Computed values

Compound & Space group & System & Functional & Remark & Result \\
\hline
4H-carborundum & - & F$_\text{C}$–Sc$_\text{Si}$ complex, 4H polytype, charge +1, spin 1/2, on the hexagonal site of C and the quasi-cubic site of Si, about Cs symmetry, nucleus: C with 4 Si at 1.87 to 1.89 Å, 4.57 Å from the atom with the most spin & HSE06 & - & isotropic ¹³C hyperfine coupling a 14.6 MHz; axial ¹³C hyperfine coupling b (A∥ = a + 2b) 1.87 MHz; net spin on the atom (in its Voronoi cell) 0.019 electrons; net s spin on the atom (in its PAW sphere) 0.002 electrons; net p spin on the atom (in its PAW sphere) 0.010 electrons \\
C & Fd-3m & As on C's site next to interstitial C, charge 0, spin 1/2, about Cs symmetry, nucleus: C with 4 C at 1.45 to 1.58 Å, 2.22 Å from the atom with the most spin, mean of 2 alike & DD-PBE0 on HSE06 geometries & its atoms moved far from the named sites & isotropic ¹³C hyperfine coupling a 65.9 MHz; axial ¹³C hyperfine coupling b (A∥ = a + 2b) 5.47 MHz; net spin on the atom (in its Voronoi cell) 0.041 electrons \\